Computed values

With r2SCAN, we obtain for CeYNi₂P₂ in No. 164 a calculated bandgap energy of 0.00 eV.